Simulation summary

Q: What does r2SCAN give for Cu2MgTiS4 [I-42m]?
A: The avg. Bader vol. (Cu) is 13.8 Å^3, the avg. Bader vol. (Mg) is 6.3 Å^3, the avg. Bader vol. (Ti) is 10.5 Å^3 and the avg. Bader vol. (S) is 28.0 Å^3.

Task: estimate the r2SCAN result for tetragonal NbNi₃Al₂ [P4/mmm].
Answer: avg. Bader vol. (Nb) 14.4 Å^3, avg. Bader vol. (Ni) 16.5 Å^3 and avg. Bader vol. (Al) 5.5 Å^3

Task: estimate the r2SCAN result for rhombohedral Ti₂AgN [R3̄m].
Answer: avg. Bader vol. (Ti) 10.3 Å^3, avg. Bader vol. (Ag) 22.3 Å^3 and avg. Bader vol. (N) 11.4 Å^3

Q: What does r2SCAN+U+rVV10 give for triclinic CuCoBrCl₃ [P1]?
A: The avg. Bader vol. (Cu) is 13.1 Å^3, the avg. Bader vol. (Co) is 12.3 Å^3, the avg. Bader vol. (Br) is 34.5 Å^3 and the avg. Bader vol. (Cl) is 29.6 Å^3.

Q: What does r2SCAN give for monoclinic Mo₃Al₄Ge₂ [C2]?
A: The avg. Bader vol. (Mo) is 21.1 Å^3, the avg. Bader vol. (Al) is 8.9 Å^3 and the avg. Bader vol. (Ge) is 18.2 Å^3.

Task: estimate the r2SCAN result for tetragonal HfZr₃Cu₂ [P4mm].
Answer: avg. Bader vol. (Hf) 18.7 Å^3, avg. Bader vol. (Zr) 18.2 Å^3 and avg. Bader vol. (Cu) 19.5 Å^3

Task: estimate the r2SCAN+U result for orthorhombic HgCoPu₂O₈ [Cmmm].
Answer: avg. Bader vol. (Hg) 18.0 Å^3, avg. Bader vol. (Co) 9.7 Å^3, avg. Bader vol. (Pu) 14.5 Å^3 and avg. Bader vol. (O) 13.1 Å^3

Task: estimate the r2SCAN result for tetragonal Hf₂ZnIn [P4/mmm].
Answer: avg. Bader vol. (Hf) 17.6 Å^3, avg. Bader vol. (Zn) 18.8 Å^3 and avg. Bader vol. (In) 24.1 Å^3